First-principles data

compound; space group; case; theory; remark; result
bare Co(0001) slab; -; "reaction Hf(NMe2)4 → C8H23HfN4* + H* (by C-H scission; Hf(NMe2)4 = tetrakis(dimethylamido)hafnium) at a full inhibitor layer of (dimethylamino)trimethylsilane (bound by SiMe3(NMe2) → SiC5H14N* + ½ H2; 2.0 per nm²), at a gas pressure of 10 Pa, in a 1.47 nm² simulation cell"; transition-state theory on r2SCAN+rVV10; "not checked against measurements; an unconfirmed saddle; the inhibitors move aside, over an unknown barrier; with estimated vibrations"; "Arrhenius activation energy of the reaction from the adsorbed state (250 °C) 1.00 eV; log10 of the prefactor of the reaction from the adsorbed state in s⁻¹ (250 °C) 9.9; log10 of the rate constant of the reaction from the adsorbed state in s⁻¹ (250 °C) 0.3; log10 of the reverse rate constant in s⁻¹ (250 °C) 8.5; log10 of the reaction probability per collision (250 °C) -11.4"
Mo₃Si; Pm-3n; freestanding 0.43 nm (110) film, 5 atomic layers thick, Si-terminated top and bottom, current in the [001] direction at 300 K; r2SCAN; not checked against measurements; "ballistic conductance per width (Fermi level shifted by -0.2 eV) 3.94 G₀/nm; ballistic conductance per width (Fermi level shifted by -0.1 eV) 3.49 G₀/nm; ballistic conductance per width (Fermi level shifted by +0.1 eV) 2.20 G₀/nm; ballistic conductance per width (Fermi level shifted by +0.2 eV) 1.91 G₀/nm"
Ga vacancy near the interface of Al2O3 on GaN(0001); -; 3.4 Å into GaN from interface 1, Ga-polarity (0001) face of GaN touching Al₂O₃, 4 bonds to N; HISS; "one site in one model; shallow levels aren't counted; the defect moves or rebonds away from this site; includes a wider rearrangement of the stack"; "stable charge with the Fermi level at the VBM of GaN 4 e; stable charge with the Fermi level at the CBM of GaN -3 e"
restructured amorphous InGaZnO₄ bearing OH groups, of which 1.7 per nm² have been replaced with chlorine; -; surface unit cell of 1.16 nm²; r2SCAN+rVV10; one patch of a glass that a learned potential made; "mean Bader charge before the modification (surface Ga bonded to 1 Cl of the added atoms) 1.96 e; mean Bader charge after the modification (surface Ga bonded to 1 Cl of the added atoms) 1.88 e; mean length of the intact back bonds to O before the modification (surface Ga bonded to 1 Cl of the added atoms) 1.857 Å; mean length of the intact back bonds to O after the modification (surface Ga bonded to 1 Cl of the added atoms) 1.852 Å"
HF adsorbed on Ir(111), with a quarter layer of O in fcc hollows (2×2); -; coverage 0.98 per nm², intact; vdW-DF2; "not checked against measurements; at best metastable, as a reacted form is lower in r2SCAN+rVV10"; adsorption energy (negative if bound) -0.27 eV
BHF(ads) → BH(ads) + F(ads) on the Rh(211) surface; -; -; r2SCAN+rVV10//rev-vdW-DF2; "the same calculation in rev-vdW-DF2 missed its lab check; a lower path, on which other bonds change too, may exist; the slab's lower magnetic state isn't used"; activation barrier from the adsorbed reactant 0.81 eV
CH3C(C)CC(CH2)CH2 adsorbed on Ru(10-15); -; -; optB88-vdW//rev-vdW-DF2; the same calculation in rev-vdW-DF2 missed its lab check; formation energy (against CH4(g) and H2(g)) 5.44 eV
electron-induced heterolysis WCl₄(NH₂) → WCl₄⁺ + NH₂⁻ in the gas phase; -; -; ωB97M-V//ωB97X-D3(BJ); not checked against measurements; thermochemical threshold energy at 0 K 10.63 eV